amorphous Al2O3 with 7.2 OH per nm², Mo(CO)6 adsorbed on a full inhibitor layer of CF3COOH (bound by CF3COOH + OH* → C2O2F3* + H2O; 3.6 per nm²), 1.11 nm² cell by r2SCAN+rVV10 (remark: not checked against measurements; one patch of a glass that a learned potential made; the slab has a lower form) → molecular ΔE_ads (negative for binding) -0.63 eV
amorphous SiO2 with 4.1 OH per nm², Mo(CO)6 adsorbed on a full inhibitor layer of (dimethylamino)trimethylsilane (bound by SiMe3(NMe2) + H* → SiC3H9* + C2H7N; 2.8 per nm²), 1.45 nm² cell by HSE06-D3(BJ)//r2SCAN+rVV10 (remark: not checked against measurements; one patch of a glass that a learned potential made; the slab has a lower form) → molecular ΔE_ads (negative for binding) -0.62 eV
a-Si3N4 surface bearing 4.3 NH2 groups and 4.3 NH groups per nm², RuO4 adsorbed on a full inhibitor layer of methanesulfonic acid (bound by MeSO3H + NH2* → CH3SO3* + NH3; 3.4 per nm²), lateral cell area: 1.16 nm² by optB88-vdW//r2SCAN+rVV10 (remark: not checked against measurements; one patch of a glass that a learned potential made; the slab has a lower form) → molecular ΔE_ads (negative for binding) -0.62 eV
clean TiN(100) surface, MoF6 adsorbed, lateral cell area: 1.16 nm² by rev-vdW-DF2//r2SCAN+rVV10 (remark: not checked against measurements; a structure isn't fully relaxed) → molecular ΔE_ads (negative for binding) -4.05 eV
clean (0001) surface of ruthenium, NH3 adsorbed on a full inhibitor layer of acetic acid (bound by AcOH → C2H3O2* + ½ H2; 7.6 per nm²), lateral cell area: 1.57 nm² by optB88-vdW//r2SCAN+rVV10 (remark: r2SCAN+rVV10 missed its lab check on layers' densities and losses; includes a rearrangement of the surface) → molecular ΔE_ads (negative for binding) -0.35 eV
clean (110) surface of molybdenum, MoOCl4 adsorbed on a full inhibitor layer of (dimethylamino)trimethylsilane (bound by SiMe3(NMe2) → SiC5H14N* + ½ H2; 2.0 per nm²), less one molecule per cell,, lateral cell area: 1.54 nm² by rev-vdW-DF2//r2SCAN+rVV10 (remark: not checked against measurements) → molecular ΔE_ads (negative for binding) -6.56 eV
amorphous HfO2 with 6.7 OH/nm², (cyclopentadienyl)tris(dimethylamido)hafnium adsorbed on a full inhibitor layer of iodoethane (bound by EtI → C2H5* + I*; 1.7 per nm²), lateral cell area: 1.19 nm² by rev-vdW-DF2//r2SCAN+rVV10 (remark: not checked against measurements; one patch of a glass that a learned potential made) → molecular ΔE_ads (negative for binding) -0.93 eV
clean (111) surface of copper, tetrakis(dimethylamido)hafnium adsorbed on a full inhibitor layer of methanesulfonic acid (bound by MeSO3H → CH3SO3* + ½ H2; 5.4 per nm²), lateral cell area: 1.48 nm² by r2SCAN+rVV10 (remark: not checked against measurements; the reference layer relaxed to a lower form) → molecular ΔE_ads (negative for binding) -0.64 eV
clean (110) surface of tungsten, WCl5 adsorbed on a full inhibitor layer of (dimethylamino)trimethylsilane (bound by SiMe3(NMe2) → SiC5H14N* + ½ H2; 2.0 per nm²), lateral cell area: 1.48 nm² by r2SCAN+rVV10 (remark: not checked against measurements; the inhibitors move aside, over an unknown barrier) → molecular ΔE_ads (negative for binding) -5.09 eV
amorphous TiO2 with 4.1 OH/nm², HfCl4 adsorbed on a full inhibitor layer of butylphosphonic acid (bound by BuPO3H2 + OH* → PC4H10O3* + H2O; 3.4 per nm²), less one molecule per cell,, lateral cell area: 1.46 nm² by optB88-vdW//r2SCAN+rVV10 (remark: not checked against measurements; a better pose may have been missed; one patch of a glass that a learned potential made; the reference layer relaxed to a lower form) → molecular ΔE_ads (negative for binding) -1.38 eV
2×1-reconstructed Si(100) with both atoms of each dimer terminated by one H apiece, (tert-butyl)phosphine adsorbed, lateral cell area: 1.18 nm² by HSE06-D3(BJ)//r2SCAN+rVV10 (remark: not checked against measurements) → molecular ΔE_ads (negative for binding) -0.46 eV
clean (111) surface of platinum, MoOF4 adsorbed, lateral cell area: 1.07 nm² by rev-vdW-DF2//r2SCAN+rVV10 (remark: this method missed its lab check on desorption; its electronic state is in doubt) → molecular ΔE_ads (negative for binding) -0.38 eV
amorphous Ta2O5 with 4.7 OH per nm², HfCl4 adsorbed on a full inhibitor layer of acetic acid (bound by AcOH + OH* → C2H3O2* + H2O; 3.9 per nm²), less one molecule per cell,, 1.27 nm² cell by ωB97M-V//r2SCAN+rVV10 (remark: not checked against measurements; one patch of a glass that a learned potential made; the slab has a lower form) → molecular ΔE_ads (negative for binding) -2.24 eV
hydroxylated m-ZrO2(-111) surface (4.5 bridging OH/nm²), HfCl4 adsorbed on a full inhibitor layer of trimethoxy(propyl)silane (bound by Si(nPr)(OMe)3 + H* → SiC5H13O2* + CH4O; 2.3 per nm²), lateral cell area: 1.33 nm² by optB88-vdW//r2SCAN+rVV10 (remark: not checked against measurements; includes a rearrangement of the surface) → molecular ΔE_ads (negative for binding) -0.45 eV
wurtzite-type CoO(0001) surface with a bridging OH coverage of 5.7 nm⁻² (model of the native oxide of Co), Mo(CO)6 adsorbed, lateral cell area: 1.40 nm² by optB88-vdW//r2SCAN+rVV10 (remark: not checked against measurements; this method nearly closes the oxide's gap) → molecular ΔE_ads (negative for binding) -0.61 eV
clean (0001) surface of cobalt, tetrakis(dimethylamido)hafnium adsorbed on a full inhibitor layer of acetylacetone (enol) (bound by Hacac → C5H7O2* + ½ H2; 2.7 per nm²), less one molecule per cell,, lateral cell area: 1.47 nm² by optB88-vdW//r2SCAN+rVV10 (remark: not checked against measurements) → molecular ΔE_ads (negative for binding) -0.71 eV